DFT results

Formula	Space group	System	Theory	Result
iron disilicide	Cmce	H(i), optimal growth conditions for forming the defect	r²SCAN with HSE06 band edges	formation energy at the VBM for charge state +1 0.38 eV; formation energy at the VBM for charge state 0 1.88 eV; formation energy at the VBM for charge state -1 3.65 eV
Hf2S6Te	C2/m	H(i)	hybrid DFT (HSE06)	(1+/1-) transition level above the valence band 1.42 eV; (1+/1-) transition level below the conduction band 0.33 eV